DFT results

Compound	Case	Method	Remark	Energy relative to the average of the two neighboring charge states (positive if this form is never stable) [eV]
amorphous InGaZnO4 of low density (4.75 g/cm³)	O vacancy holding one H (charge 0; as H on metal; the missing O was bonded to 2 Ga and 1 Zn; nearest metals Zn at 1.7 Å, Ga at 1.7 Å, Ga at 2.7 Å, Ga at 3.6 Å and In at 3.8 Å)	HSE	not checked against measurements; a learned potential made the glass; it may ionize in a larger cell	0.33